Computed values

A Zn atom (bonded to 3 O; to 4 O without the defect; 1.68 Å from the defect) at an O vacancy (charge 0; the missing O was bonded to 2 In and 2 Zn; nearest metals In at 1.4 Å, Zn at 1.7 Å, In at 2.6 Å, Zn at 2.7 Å and Zn at 3.0 Å) in a-In-Zn-O (cation ratio In:Zn = 1:1) was studied in HSE06 on r2SCAN geometries (remark: such values missed their lab check; a learned potential made the glass; it may ionize in a larger cell), where its C_Q(⁶⁷Zn) equals 24.5 MHz.
A Zn atom (neighbours O at 1.93, 1.93 and 2.06 Å; H at 1.74 Å; nearest metal Zn at 2.76 Å; 1.74 Å from the defect) at interstitial H (charge -1; as H on metal; nearest metals Zn at 1.7 Å, Zn at 1.8 Å, Zn at 2.3 Å, Zn at 2.4 Å and Zn at 2.7 Å) in amorphous Ga-Zn oxide (Ga:Zn = 1:1) was studied in r²SCAN (remark: such values missed their lab check; a learned potential made the glass; usually not the lowest form at this charge; includes a lasting rearrangement of the glass), where its C_Q(⁶⁷Zn) equals -25.4 MHz and its η_Q equals 0.42.
Within r²SCAN, a Zn atom (bonded to 4 O; 2.45 Å from the defect) at interstitial H (charge -1; as a hydroxyl; nearest metals Ga at 2.3 Å, Zn at 2.4 Å, Ga at 2.6 Å, Ga at 2.7 Å and Zn at 2.8 Å) in a-Ga-Zn-O (cation ratio Ga:Zn = 1:2) (remark: such values missed their lab check; a learned potential made the glass; it may ionize in a larger cell; metals trap two of the electrons, and in HSE06 such forms are almost never as stable as charge +1) is found to have a C_Q(⁶⁷Zn) of -22.0 MHz and a η_Q of 0.56.
A Zn atom (bonded to 4 O; 3.16 Å from the defect) at interstitial H (charge +1; as a hydroxyl; nearest metals Zn at 2.2 Å, Zn at 2.4 Å, Zn at 2.4 Å, Zn at 2.7 Å and In at 2.7 Å) in a-In-Zn-O (cation ratio In:Zn = 1:5) was studied in HSE06 on r2SCAN geometries (remark: such values missed their lab check; a learned potential made the glass; includes a lasting rearrangement of the glass), where its C_Q(⁶⁷Zn) equals 34.8 MHz.
A Zn atom (bonded to 4 O at 1.91 to 2.01 Å) in amorphous In-Ga-Zn-O (In:Ga:Zn = 2:1:2) (no defects, quench #7) was studied in HSE06 on r2SCAN geometries (remark: such values missed their lab check; a learned potential made the glass), where its C_Q(⁶⁷Zn) equals 12.4 MHz.
A Zn atom (neighbours O at 1.95, 2.00, 2.00 and 2.13 Å; H at 1.86 Å; nearest metal Zn at 2.95 Å; 1.86 Å from the defect) at interstitial H (charge -1; as H on metal; nearest metals Zn at 1.9 Å, In at 1.9 Å, Zn at 2.2 Å, Zn at 2.5 Å and Zn at 3.2 Å) in amorphous In-Ga-Zn-O (In:Ga:Zn = 1:1:4) was studied in LAK on r2SCAN geometries (remark: such values missed their lab check; a learned potential made the glass; usually not the lowest form at this charge; includes a lasting rearrangement of the glass), where its C_Q(⁶⁷Zn) equals -10.0 MHz and its η_Q equals 0.72.
Within HSE06 on r2SCAN geometries, a Zn atom (bonded to 5 O; 3.51 Å from the defect) at interstitial H (charge +1; as a hydroxyl; nearest metals Zn at 2.3 Å, Zn at 2.5 Å, In at 2.8 Å, In at 2.8 Å and In at 3.0 Å) in a-In-Zn-O (cation ratio In:Zn = 1:3) (remark: such values missed their lab check; a learned potential made the glass; includes a lasting rearrangement of the glass) is found to have a C_Q(⁶⁷Zn) of 7.3 MHz.
A Zn atom (bonded to 4 O; 2.38 Å from the defect) at interstitial H (charge +1; as a hydroxyl; nearest metals Zn at 2.4 Å, Ga at 2.5 Å, Ga at 2.5 Å, In at 2.7 Å and In at 2.8 Å) in amorphous In-Ga-Zn-O (In:Ga:Zn = 1:4:1) was studied in LAK on r2SCAN geometries (remark: such values missed their lab check; a learned potential made the glass), where its C_Q(⁶⁷Zn) equals -15.2 MHz.
A Zn atom (bonded to 4 O and 1 H; to 4 O without the defect; 1.69 Å from the defect) at interstitial H (charge -1; as H on metal; nearest metals Zn at 1.7 Å, Zn at 1.7 Å, Zn at 2.6 Å, Zn at 2.7 Å and Zn at 3.0 Å) in amorphous In-Ga-Zn-O (In:Ga:Zn = 2:1:3) was studied in LAK on r2SCAN geometries (remark: such values missed their lab check; a learned potential made the glass; usually not the lowest form at this charge; includes a lasting rearrangement of the glass), where its C_Q(⁶⁷Zn) equals -17.7 MHz.
Within HSE06 on r2SCAN geometries, a Zn atom (neighbours O at 1.83, 1.93 and 2.02 Å; nearest metal In at 3.19 Å; 2.32 Å from the defect) at an O vacancy (charge +2; the missing O was bonded to 2 In and 2 Zn; nearest metals Zn at 2.3 Å, In at 2.3 Å, In at 2.3 Å, Zn at 2.8 Å and Zn at 3.2 Å) in amorphous In-Ga-Zn-O (In:Ga:Zn = 1:1:2) (remark: such values missed their lab check; a learned potential made the glass) is found to have a C_Q(⁶⁷Zn) of 51.1 MHz and a η_Q of 0.79.
A Zn atom (bonded to 4 O at 1.98 to 2.05 Å) in amorphous Ga-Zn oxide (Ga:Zn = 1:5) (defect-free, quenched sample 7) was studied in HSE06 on r2SCAN geometries (remark: such values missed their lab check; a learned potential made the glass), where its C_Q(⁶⁷Zn) equals -16.8 MHz.
A Zn atom (bonded to 4 O; 3.95 Å from the defect) at interstitial H (charge -1; as a hydroxyl; nearest metals Zn at 2.6 Å, Zn at 2.6 Å, Zn at 2.6 Å, Ga at 2.6 Å and Zn at 2.8 Å) in amorphous In-Ga-Zn-O (In:Ga:Zn = 1:3:6) was studied in LAK on r2SCAN geometries (remark: such values missed their lab check; a learned potential made the glass; it may ionize in a larger cell; metals trap two of the electrons, and in HSE06 such forms are almost never as stable as charge +1; includes a lasting rearrangement of the glass), where its C_Q(⁶⁷Zn) equals -25.8 MHz.